Calculated properties

| compound | space group | system | functional | remark | result |
|---|---|---|---|---|---|
| Sr2IrRhN2 | Pmmm | - | DFT (PBEsol) | - | formation energy -0.62 eV/atom |
| V4WRu | P4/mmm | - | r2SCAN+SOC | - | volume 13.6 Å³/atom |
| InGaAl4P2As4 | Cm | +2% biaxial strain in the (100) plane | DFT (PBEsol) | doubtful | mean electronic relative permittivity 10.41; long-wavelength refractive index (mean over directions) 3.227 |
| orthorhombic TaTiW₄ | Cmm2 | - | EAM (force field) | - | shear modulus (Hill average) 103.9 GPa; Young's modulus (Hill average) 271.2 GPa; Poisson's ratio (Hill average) 0.306; longitudinal speed of sound in a polycrystal 4.783 km/s; transverse speed of sound in a polycrystal 2.529 km/s; elastic Debye temperature 331.1 K |